Simulation summary

* Cu2HgSiSSe3 in No. 8: DFT-LDA enthalpy of formation -0.30 eV atom⁻¹
* MgZn3Pt6Si2 in No. 160: rev-vdW-DF2 (remark: doubtful: it includes the strain energy of another functional's geometry) enthalpy of formation -0.46 eV atom⁻¹